Calculated properties

Crystal & Case & Functional & Remark & ²H QCC (C_Q) [MHz] & Electric-field-gradient (EFG) asymmetry η \\
\hline
InGaZnO4 in the amorphous state & H atom (neighbours In at 1.75 Å (which has 4 O), Zn at 1.99 Å (3 O); nearest O at 2.54 and 2.60 Å) at an O vacancy holding one H (charge -1; as H on metal; the missing O was bonded to 3 In and 1 Zn; nearest metals Zn at 1.6 Å, In at 2.0 Å, In at 2.3 Å, In at 2.5 Å and Ga at 3.6 Å) & HSE06 on r2SCAN geometries & such values missed their lab check, which had only other elements; a learned potential made the glass; metals trap two of the electrons, and in HSE06 such forms are almost never as stable as charge +1 & 0.054 & 0.18 \\